Computed values

Within HSE06 on r2SCAN geometries, an O atom (bonded to 2 In and 2 Zn; 3.28 Å from the defect) at an O vacancy (charge 0; the missing O was bonded to 2 In and 1 Zn; nearest metals In at 1.6 Å, Zn at 1.6 Å, In at 2.1 Å, Zn at 2.9 Å and Zn at 3.2 Å) in a-InZnO (In:Zn = 1:2) (remark: such values missed their lab check; a learned potential made the glass) is found to have a ¹⁷O quadrupolar coupling constant C_Q of -3.47 MHz.
An O atom (bonded to 2 In, 1 Ga and 1 Zn; 3.03 Å from the defect) at an O vacancy holding two H (charge +2; as one H on metal and a hydroxyl; the missing O was bonded to 1 In, 2 Ga and 1 Zn; nearest metals Ga at 1.7 Å, Zn at 2.0 Å, In at 2.2 Å, Ga at 2.9 Å and In at 3.8 Å) in amorphous 2:1:1 indium-gallium-zinc oxide was studied in r²SCAN (remark: such values missed their lab check; a learned potential made the glass; the sign means little, as η is near 1), where its ¹⁷O quadrupolar coupling constant C_Q equals -2.13 MHz and its asymmetry parameter η of the electric field gradient tensor equals 0.90.
An O atom (bonded to 2 Ga and 1 Zn; 2.89 Å from the defect) at interstitial H (charge +1; as a hydroxyl; nearest metals Ga at 2.5 Å, Zn at 2.6 Å, Ga at 3.2 Å, Zn at 3.3 Å and Ga at 3.3 Å) in a-GaZnO (Ga:Zn = 2:1) was studied in HSE06 on r2SCAN geometries (remark: such values missed their lab check; a learned potential made the glass; includes a lasting rearrangement of the glass; the sign means little, as η is near 1), where its ¹⁷O quadrupolar coupling constant C_Q equals 5.01 MHz.
Within r²SCAN, an O atom (neighbours Ga at 1.87 Å (which has 5 O), Ga at 2.11 Å (3 O), In at 2.23 Å (6 O), In at 2.30 Å (5 O); 2.84 Å from the defect) at an O vacancy holding one H (charge -1; as H on metal; the missing O was bonded to 3 In and 1 Ga; nearest metals Ga at 1.9 Å, In at 2.4 Å, In at 2.6 Å, In at 2.7 Å and In at 3.1 Å) in a-InGaO (In:Ga = 1:1) (remark: such values missed their lab check; a learned potential made the glass; it may ionize in a larger cell; metals trap two of the electrons, and in HSE06 such forms are almost never as stable as charge +1; includes a lasting rearrangement of the glass) is found to have a ¹⁷O quadrupolar coupling constant C_Q of 2.19 MHz and an asymmetry parameter η of the electric field gradient tensor of 0.63.
Within HSE06 on r2SCAN geometries, an O atom (bonded to 3 In; to 4 In without the defect; 2.46 Å from the defect) at an O vacancy holding one H (charge -1; as H on metal; the missing O was bonded to 4 In; nearest metals In at 2.0 Å, In at 2.2 Å, In at 2.3 Å, In at 2.6 Å and Zn at 3.5 Å) in amorphous In-Zn oxide (In:Zn = 2:1) (remark: such values missed their lab check; a learned potential made the glass; it may ionize in a larger cell; metals trap two of the electrons, and in HSE06 such forms are almost never as stable as charge +1) is found to have a ¹⁷O quadrupolar coupling constant C_Q of 4.72 MHz.
An O atom (bonded to 1 In and 3 Zn; 2.52 Å from the defect) at an O vacancy holding one H (charge -1; as H on metal; the missing O was bonded to 1 Ga and 3 Zn; nearest metals Zn at 1.7 Å, Ga at 2.1 Å, Zn at 2.5 Å, Zn at 2.8 Å and In at 2.8 Å) in amorphous 2:1:2 indium-gallium-zinc oxide was studied in HSE06 on r2SCAN geometries (remark: such values missed their lab check; a learned potential made the glass; it may ionize in a larger cell; metals trap two of the electrons, and in HSE06 such forms are almost never as stable as charge +1), where its ¹⁷O quadrupolar coupling constant C_Q equals 1.61 MHz.
An O atom (bonded to 3 Ga; 3.48 Å from the defect) (the lower in coupling of 2 such) at an O vacancy (charge +2; the missing O was bonded to 3 Ga; nearest metals Ga at 2.2 Å, Ga at 2.6 Å, Ga at 2.9 Å, Ga at 3.1 Å and Ga at 3.1 Å) in a-InGaO (In:Ga = 1:5) was studied in LAK on r2SCAN geometries (remark: such values missed their lab check; a learned potential made the glass), where its ¹⁷O quadrupolar coupling constant C_Q equals 5.29 MHz.
An O atom (bonded to 3 In; 3.97 Å from the defect) at interstitial H (charge -1; as a hydroxyl; nearest metals In at 2.6 Å, In at 2.6 Å, In at 2.7 Å, In at 2.8 Å and In at 3.1 Å) in amorphous 10:1:1 indium-gallium-zinc oxide was studied in LAK on r2SCAN geometries (remark: such values missed their lab check; a learned potential made the glass; it may ionize in a larger cell; metals trap two of the electrons, and in HSE06 such forms are almost never as stable as charge +1), where its ¹⁷O quadrupolar coupling constant C_Q equals 4.81 MHz.